Calculated properties

According to HSE06 hybrid DFT, wurtzite GaN with Li on 12.5% of the cation sites and Ta on 12.5% of the cation sites (stress-free, one quasi-random Ga36Li6Ta6N48 cell) (remark: not checked against measurements) has a stiffened longitudinal acoustic velocity along c of 5.80 km s⁻¹.

According to DFT-LDA, Sc-doped wurtzite AlN with Sc on 16.7% of cation sites ((0001) film at +1% biaxial strain, one quasi-random Al40Sc8N48 cell) (remark: not checked against measurements) has a stiffened longitudinal acoustic velocity along c of 9.41 km s⁻¹.

At the HSE06 hybrid DFT level, Yb-doped wurtzite GaN with Yb on 33.3% of cation sites (stress-free, one quasi-random Ga32Yb16N48 cell) (remark: not checked against measurements) shows a stiffened longitudinal acoustic velocity along c of 5.74 km s⁻¹.

According to DFT-LDA, Li and Si co-doped wurtzite GaN (2.08% and 4.17% of cation sites, respectively) (stress-free, one quasi-random Ga45Si2LiN48 cell) (remark: not checked against measurements) has a stiffened longitudinal acoustic velocity along c of 8.17 km s⁻¹.

According to DFT-LDA, Ga and Gd co-doped wurtzite AlN (12.5% and 12.5% of cation sites, respectively) (stress-free, one quasi-random Al36Ga6Gd6N48 cell) has a stiffened longitudinal acoustic velocity along c of 8.41 km s⁻¹.

According to DFT-LDA, Ca and Hf co-doped wurtzite Al0.67Sc0.33N (8.33% and 8.33% of cation sites, respectively) (stress-free, one quasi-random Al24Sc16Hf4Ca4N48 cell) has a stiffened longitudinal acoustic velocity along c of 7.06 km s⁻¹.

According to HSE06 hybrid DFT, B-doped wurtzite Al0.75Sc0.25N with B on 4.17% of cation sites (stress-free, one quasi-random Al34Sc12B2N48 cell) has a stiffened longitudinal acoustic velocity along c of 9.32 km s⁻¹.

At the HSE06 hybrid DFT level, hexagonal wurtzite Al0.75Sc0.25N having Ca on 6.25% of its cation sites and compensating vacancies on 2.08% of its N sites (stress-free, one quasi-random Al33Sc12Ca3N47 cell) shows a stiffened longitudinal acoustic velocity along c of 8.76 km s⁻¹.

According to r2SCAN+rVV10, wurtzite AlN with Sc on 41.7% of the cation sites ((0001) film at +1% biaxial strain, one quasi-random Al28Sc20N48 cell) (remark: not checked against measurements) has a stiffened longitudinal acoustic velocity along c of 8.17 km s⁻¹.

According to HSE06 hybrid DFT, wurtzite GaN with Li on 4.17% of the cation sites and Hf on 8.33% of the cation sites (stress-free, one quasi-random Ga42Hf4Li2N48 cell) (remark: not checked against measurements) has a stiffened longitudinal acoustic velocity along c of 7.32 km s⁻¹.

At the HSE06 hybrid DFT level, wurtzite AlN with In on 33.3% of the cation sites (stress-free, one quasi-random Al32In16N48 cell) shows a stiffened longitudinal acoustic velocity along c of 8.48 km s⁻¹.

At the HSE06 hybrid DFT level, Li and Zr co-doped wurtzite GaN (4.17% and 8.33% of cation sites, respectively) (stress-free, one quasi-random Ga42Zr4Li2N48 cell) (remark: not checked against measurements) shows a stiffened longitudinal acoustic velocity along c of 7.59 km s⁻¹.

According to r2SCAN+rVV10, w-Al0.75Sc0.25N with 6.25% O on the anion sublattice and 2.08% compensating vacancies on the cation sublattice ((0001) film at -3% biaxial strain, one quasi-random Al35Sc12N45O3 cell) (remark: not checked against measurements) has a stiffened longitudinal acoustic velocity along c of 10.00 km s⁻¹.

At the r2SCAN+rVV10 level, wurtzite-type Al0.75Sc0.25N doped with silicon on 2.08% of the cation sites and carbon on 2.08% of the anion sites (stress-free, one quasi-random Al35Sc12SiCN47 cell) shows a stiffened longitudinal acoustic velocity along c of 9.36 km s⁻¹.

According to DFT (PBEsol), Ca and Ta co-doped wurtzite AlN (16.7% and 8.33% of cation sites, respectively) (stress-free, one quasi-random Al36Ca8Ta4N48 cell) has a stiffened longitudinal acoustic velocity along c of 8.05 km s⁻¹.

At the HSE06 hybrid DFT level, wurtzite Zn0.67Mg0.33O with Hf on 2.08% of the cation sites and compensating vacancies on 2.08% of the cation sites (stress-free, one quasi-random Zn30Mg16HfO48 cell) (remark: not checked against measurements) shows a stiffened longitudinal acoustic velocity along c of 6.24 km s⁻¹.

According to HSE06 hybrid DFT, Be and Ge co-doped wurtzite AlN (12.5% and 12.5% of cation sites, respectively) (stress-free, one quasi-random Al36Be6Ge6N48 cell) has a stiffened longitudinal acoustic velocity along c of 10.40 km s⁻¹.

At the r2SCAN meta-GGA level, layer-ordered wurtzite AlN with Sc on 25% of cation sites, all in every second (0001) cation layer (stress-free, Al36Sc12N48 cell) shows a stiffened longitudinal acoustic velocity along c of 9.57 km s⁻¹.

At the HSE06 hybrid DFT level, wurtzite GaN with Be on 25% of the cation sites and Sn on 25% of the cation sites (stress-free, one quasi-random Ga24Be12Sn12N48 cell) (remark: not checked against measurements) shows a stiffened longitudinal acoustic velocity along c of 7.59 km s⁻¹.

At the DFT-LDA level, Zn and Zr co-doped wurtzite GaN (16.7% and 16.7% of cation sites, respectively) (stress-free, one quasi-random Ga32Zn8Zr8N48 cell) (remark: not checked against measurements) shows a stiffened longitudinal acoustic velocity along c of 6.95 km s⁻¹.

According to r2SCAN+rVV10, Be and Si co-doped wurtzite AlN (16.7% and 16.7% of cation sites, respectively) (stress-free, one quasi-random Al32Be8Si8N48 cell) has a stiffened longitudinal acoustic velocity along c of 11.20 km s⁻¹.

At the DFT-LDA level, La-doped wurtzite Al0.75Sc0.25N with La on 16.7% of cation sites ((0001) film at +1% biaxial strain, one quasi-random Al28Sc12La8N48 cell) (remark: not checked against measurements) shows a stiffened longitudinal acoustic velocity along c of 7.31 km s⁻¹.

At the HSE06 hybrid DFT level, Mg and Si co-doped wurtzite GaN (12.5% and 12.5% of cation sites, respectively) (stress-free, one quasi-random Ga36Mg6Si6N48 cell) (remark: not checked against measurements) shows a stiffened longitudinal acoustic velocity along c of 8.34 km s⁻¹.

According to DFT-LDA, wurtzite AlN with Mg on 12.5% of the cation sites and Ge on 12.5% of the cation sites (stress-free, one quasi-random Al36Mg6Ge6N48 cell) has a stiffened longitudinal acoustic velocity along c of 10.00 km s⁻¹.

At the DFT (PBEsol) level, hexagonal wurtzite Zn0.67Mg0.33O having Na on 4.17% of its cation sites and compensating vacancies on 2.08% of its O sites (stress-free, one quasi-random Zn30Mg16Na2O47 cell) (remark: not checked against measurements) shows a stiffened longitudinal acoustic velocity along c of 6.47 km s⁻¹.

According to r2SCAN meta-GGA, w-Al0.75Sc0.25N with 6.25% Zr and 2.08% compensating vacancies on the cation sublattice ((0001) film at +2% biaxial strain, one quasi-random Al32Sc12Zr3N48 cell) (remark: not checked against measurements) has a stiffened longitudinal acoustic velocity along c of 8.45 km s⁻¹.

At the r2SCAN meta-GGA level, Gd-doped wurtzite AlN with Gd on 8.33% of cation sites ((0001) film at +1% biaxial strain, one quasi-random Al44Gd4N48 cell) (remark: not checked against measurements) shows a stiffened longitudinal acoustic velocity along c of 9.45 km s⁻¹.